Q: What does r2SCAN+rVV10 give for Cd₂Ba₂Sb₃ in #12?
A: The average phonon frequency is 92 1/cm, the θ_D (from mean phonon frequency) is 177 K, the max. phononic bandgap width is 21 1/cm, the zero-point energy correction is 17.2 meV per atom and the specific heat at constant volume at 298 K is 0.198 kJ/(kg K).

Q: What does r2SCAN give for MgCa₂S₃ in #164?
A: The first moment of the normalized calcium partial phonon density of states is 194 1/cm, the first moment of the normalized magnesium partial phonon density of states is 196 1/cm and the first moment of the normalized sulfur partial phonon density of states is 221 1/cm.